When Te substituting for Se (next to 2 Pb and 3 Sn) in PbSnSSe in Cm (1 in 6) is calculated with DD-PBE0+SOC, the computed widest gap near the Fermi level is 0.828 eV and the computed gap between filled and empty levels is 0.828 eV.
When CdMg2O3 in No. 9 is calculated with r²SCAN, the energy of formation is -2.27 eV per atom.